crystal & symmetry & system & method & remark & directional harmonic mean hole mass ⟨1/m$_h$*⟩⁻¹ [m0] \\
\hline
SiGe$_3$O$_8$ & C2, No. 5 & - & r2SCAN meta-GGA & - & 2.714 \\
Ge$_3$Si$_3$N$_8$ & Pm, No. 6 & biaxially strained by +1.6% in the (010) plane & DFT (PBEsol) & doubtful & 4.707 \\
double perovskite Cs2CuBiCl6 & Fm-3m & at 2 GPa & optB88-vdW & - & 0.432 \\
MgCd3F8 & Immm & - & DFT (PBE) & doubtful & 1.876 \\
Li$_2$TaNbO$_6$ & Fm-3m, No. 225 & at p = 10 GPa & r2SCAN meta-GGA & doubtful & 1.560 \\
InAl5N6 & P3m1 & +5.4% shear strain between [0001] and [11-20] & RPBE & - & 0.812 \\
MgSiN$_2$ & R3m, No. 160 & - & DFT (PBEsol) & doubtful & 0.859 \\
CuGaSiO4 & Cc, #9 & -1.5% isotropic strain within the (001) plane & optB88-vdW & - & 4.285 \\
cubic LaAlO3 & Pm-3m & -1.5% uniaxial strain along [110] & WC & doubtful & 0.912 \\
Ga$_3$AlO$_6$ & Cm, No. 8 & uniaxially strained by +2% along [010] & DFT (PBEsol) & doubtful & 3.506 \\
Pb2ZrTiO6 & P4mm & - & DFT (PBE) & - & 0.572 \\
Ca$_2$AsF & P-3m1, No. 164 & - & DFT (PBE) & doubtful: the gap is so narrow that the bands may be inverted & 0.255 \\